Computed values

With r2SCAN+U and HSE06, we obtain for langasite NbFe3Ba3Si2O14 a static dielectric constant of 14.5.